DFT results

Within rev-vdW-DF2, O₂ adsorbed on Ru(0001) already carrying 2.9 CH₂CHCH₂ adsorbates per square nanometre (surface cell area 1.02 nm²) (remark: an adsorbed state may be short-lived) is found to have a q_Bader(ads) of -0.92 e, a work function change upon adsorption, ΔΦ of 0.35 eV and a highest harmonic vibrational frequency of the adsorbate of 636 1/cm.
Within r2SCAN+rVV10, Ta(NtBu)(NEt2)3 adsorbed on fluorinated rutile SnO2(110), with 4.7 terminal F and 4.7 bridging F per nm² (molecular adsorption, coverage 0.58 nm⁻²) (remark: the gap nearly closes, so it's sensitive to the cell and method) is found to have a total Bader charge summed over the adsorbate atoms, net of nuclear charge of 1.45 e, a vacuum-level change caused by the adsorbate of -3.29 eV and a modulus of the adsorbate's Hirshfeld-projected spin magnetic moment of 1.48 μB.
AlH(CH3)2Cl adsorbed on Al-terminated NiAl(100) was studied in rev-vdW-DF2 (remark: a bond is so stretched that an adsorbate may be little more than its pieces; some starts fell apart, so it may be short-lived), where its q_Bader(ads) equals -1.77 e, its work function change upon adsorption at one adsorbate per 1.0 nm² equals 0.06 eV and its highest harmonic vibrational frequency of the adsorbate equals 3031 1/cm.
SiH₂Cl₂ on the Ni/Si-terminated (111) surface of NiSi at an initial Cl coverage of 6.9 atoms nm⁻² (surface cell area 1.16 nm²) was studied in rev-vdW-DF2, where its q_Bader(ads) equals -0.01 e, its work function change upon adsorption, ΔΦ equals 0.17 eV and its highest harmonic vibrational frequency of the adsorbate equals 2217 1/cm.
Within r2SCAN+rVV10, SiH3(NMe2) adsorbed on bare GaP(110) (molecular adsorption, coverage 0.80 nm⁻²) is found to have a total Bader charge summed over the adsorbate atoms, net of nuclear charge of 0.08 e and a vacuum-level change caused by the adsorbate of -0.90 eV.
Within rev-vdW-DF2, CH₃CH₂O(ads) on Ir(111) at a preadsorbed hfac coverage of 1.9 nm⁻² (1.61 nm² cell, hfac: hexafluoroacetylacetonate) is found to have a q_Bader(ads) of -0.27 e, a work function change upon adsorption, ΔΦ of -0.27 eV and a highest harmonic vibrational frequency of the adsorbate of 3054 1/cm.
Within rev-vdW-DF2, CH3NC(CH3)O adsorbed on Co(0001) is found to have a q_Bader(ads) of -0.55 e, a work function change upon adsorption at one adsorbate per 0.85 nm² of -1.25 eV and a highest harmonic vibrational frequency of the adsorbate of 3067 1/cm.
Within r2SCAN+rVV10, Si₂Cl₆ adsorbed on the clean Pt(111) surface (molecular adsorption, coverage 0.94 nm⁻²) (remark: at best metastable, as a reacted form is lower in r2SCAN+rVV10) is found to have a total Bader charge summed over the adsorbate atoms, net of nuclear charge of 0.03 e and an adsorption-induced work function change of -0.55 eV.
WF₆ on the (0001) face of β-Si₃N₄ with surface densities of 6.0 nm⁻² Cl and 6.0 nm⁻² NH (molecular adsorption, coverage 0.67 nm⁻²) was studied in r2SCAN+rVV10 (remark: at best metastable, as a reacted form is lower in r2SCAN+rVV10), where its total Bader charge summed over the adsorbate atoms, net of nuclear charge equals -0.02 e and its vacuum-level change caused by the adsorbate equals -0.03 eV.
HCOOH adsorbed on (211)-oriented rhodium after prior adsorption of 1.7 C₅H₅ groups per nm² (surface cell area 1.78 nm²) was studied in rev-vdW-DF2 (remark: the search may have missed a lower arrangement of the layer), where its q_Bader(ads) equals -0.06 e, its work function change upon adsorption, ΔΦ equals -0.18 eV and its highest harmonic vibrational frequency of the adsorbate equals 2989 1/cm.
N(CH₃)₂ on the Al/Rh-terminated (110) surface of RhAl at an initial P coverage of 5.9 atoms nm⁻² (surface cell area 1.01 nm²) was studied in rev-vdW-DF2 (remark: the surface itself rearranges), where its q_Bader(ads) equals -0.65 e, its work function change upon adsorption, ΔΦ equals -0.61 eV and its highest harmonic vibrational frequency of the adsorbate equals 3012 1/cm.
MoF₅ adsorbed on Mo(110) already carrying 7.1 CH₃ adsorbates per square nanometre (surface cell area 1.12 nm²) was studied in rev-vdW-DF2 (remark: the layer rearranges into a higher form than its reference, and a lower one may exist), where its q_Bader(ads) equals -1.67 e, its work function change upon adsorption, ΔΦ equals 1.29 eV and its highest harmonic vibrational frequency of the adsorbate equals 569 1/cm.
Within r2SCAN+rVV10, OH adsorbate on a clean amorphous HfO₂ substrate (molecular adsorption, coverage 0.84 nm⁻²) (remark: one small patch, and a learned potential made the glass) is found to have a total Bader charge summed over the adsorbate atoms, net of nuclear charge of -0.61 e, a vacuum-level change caused by the adsorbate of 0.33 eV and a modulus of the adsorbate's Hirshfeld-projected spin magnetic moment of 0.00 μB.
Within rev-vdW-DF2, SiHI2 adsorbed on Si-terminated NbSi2(10-12) precovered with 9.1 Cl per nm² (1.53 nm² cell) (remark: the surface itself rearranges; the layer rearranges into a higher form than its reference, and a lower one may exist; the layer has a lower arrangement that the search missed; the search may have missed a lower arrangement of the layer; may include a further rebuilding of the surface) is found to have a q_Bader(ads) of 0.01 e, a work function change upon adsorption, ΔΦ of 0.19 eV and a highest harmonic vibrational frequency of the adsorbate of 2153 1/cm.
CH₃N(CH₂)CH₂CH₂N(CH₃)CH₃* on Al-terminated Ni₂Al₃(10-11) was studied in rev-vdW-DF2, where its q_Bader(ads) equals -1.02 e, its work function change upon adsorption at one adsorbate per 1.21 nm² equals -1.21 eV and its highest harmonic vibrational frequency of the adsorbate equals 3016 1/cm.
cyclo[CCHCHCHCH] on Al/Cu-terminated (101)-oriented theta-CuAl₂ was studied in rev-vdW-DF2, where its q_Bader(ads) equals -1.31 e, its work function change upon adsorption at one adsorbate per 1.41 nm² equals -0.07 eV and its highest harmonic vibrational frequency of the adsorbate equals 3127 1/cm.
SiH₃SiHSiH₃ adsorbate on the Si-terminated (011) surface of PtSi (axis setting b < a < c) precovered with 5.1 F atoms per nm² (surface cell area 1.58 nm²) was studied in rev-vdW-DF2, where its q_Bader(ads) equals 0.38 e, its work function change upon adsorption, ΔΦ equals -0.24 eV and its highest harmonic vibrational frequency of the adsorbate equals 2189 1/cm.
Co(Me-amd)2 adsorbed on Co/Si-terminated CoSi(100) precovered with 2.6 Me-amd per nm² (1.56 nm² cell, Me-amd: N,N'-dimethylacetamidinate) was studied in rev-vdW-DF2 (remark: the surface itself rearranges; the layer rearranges into a higher form than its reference, and a lower one may exist), where its q_Bader(ads) equals -1.11 e, its work function change upon adsorption, ΔΦ equals -0.31 eV and its highest harmonic vibrational frequency of the adsorbate equals 3099 1/cm.
Zr(CH3O)(MeCp)2(CH2) adsorbed on Al-terminated D023-ZrAl3(110) was studied in rev-vdW-DF2, where its q_Bader(ads) equals -1.27 e, its work function change upon adsorption at one adsorbate per 2.45 nm² equals -0.79 eV and its highest harmonic vibrational frequency of the adsorbate equals 3159 1/cm.
SiH3N(CH3)2 adsorbed on Ni-terminated δ-Ni2Si(100) (axes b < a < c) precovered with 22.9 Ni per nm² (surface cell area 1.05 nm²) was studied in rev-vdW-DF2 (remark: a pose with a barely broken bond is lower; an adsorbed state may be short-lived; it may split as it lands), where its q_Bader(ads) equals 0.12 e, its work function change upon adsorption, ΔΦ equals -0.23 eV and its highest harmonic vibrational frequency of the adsorbate equals 3033 1/cm.
NH₃ adsorbed on CsCl-type RuSi(110), Ru/Si termination, Si precoverage 10.3 nm⁻² (surface cell area 0.97 nm²) was studied in rev-vdW-DF2, where its q_Bader(ads) equals -0.05 e, its work function change upon adsorption, ΔΦ equals -0.49 eV and its highest harmonic vibrational frequency of the adsorbate equals 3382 1/cm.
Within r2SCAN+rVV10, WF₆ adsorbate on a bare α-Al₂O₃(1-102) slab (molecular adsorption, coverage 0.82 nm⁻²) (remark: partly dissociated, with a bond stretched by over 18%; a bond of the surface opens) is found to have a total Bader charge summed over the adsorbate atoms, net of nuclear charge of -0.67 e and a vacuum-level change caused by the adsorbate of 1.07 eV.
Within rev-vdW-DF2, Al(CH₃)₂ adsorbed on the Al-terminated Al₃Ti(110) surface pre-covered by 10.0 Cl nm⁻² (surface cell area 1.4 nm²) (remark: the surface itself rearranges; the layer rearranges into a lower form than its reference; an adsorbed state may be short-lived; may include a further rebuilding of the surface) is found to have a q_Bader(ads) of 0.86 e, a work function change upon adsorption, ΔΦ of 0.05 eV and a highest harmonic vibrational frequency of the adsorbate of 3012 1/cm.
Within rev-vdW-DF2, RhCl on Si-terminated MnP-type RhSi(011) (cell axes b < a < c) pre-covered with 7.6 Cl/nm² (surface cell area 1.58 nm²) (remark: the surface itself rearranges; the layer rearranges into a higher form than its reference, and a lower one may exist) is found to have a q_Bader(ads) of -0.86 e, a work function change upon adsorption, ΔΦ of 0.02 eV and a highest harmonic vibrational frequency of the adsorbate of 345 1/cm.